When the Au-Ga pair (Au_Si–Ga_Si) in diamond cubic elemental silicon in No. 227 (charge 0, spin 1, about C3v symmetry, nucleus: Au with 3 Si at 2.42 Å and 1 Ga at 2.66 Å, part of the defect and with the most spin) is calculated with HSE06 (remark: transition-metal guests' couplings missed their lab check; the ground state is unsure; the orbital term is left out, and may be large), the ¹⁹⁷Au isotropic hyperfine coupling constant is -50.0 MHz and the b(¹⁹⁷Au) (A∥ = A_iso + 2b) is -10.5 MHz.
When interstitial Au in 4H-SiC in P63mc (4H polytype, charge 0, spin 1/2, about C1 symmetry, nucleus: Au with 3 C at 1.98 to 2.41 Å and 4 Si at 2.15 to 2.58 Å, part of the defect, 2.15 Å from the atom with the most spin) is calculated with HSE06 (remark: transition-metal guests' couplings missed their lab check; this charge is never the stable one), the ¹⁹⁷Au isotropic hyperfine coupling constant is 1.03 MHz and the b(¹⁹⁷Au) (A∥ = A_iso + 2b) is 1.67 MHz.